Calculated properties

At the WC level, a (11-20)-oriented hexagonal ScInAl surface in P-6m2 (film thickness 9.3 Å) (remark: doubtful) shows a density of states within about 0.2 eV of the Fermi energy of 0.635 states/eV per atom.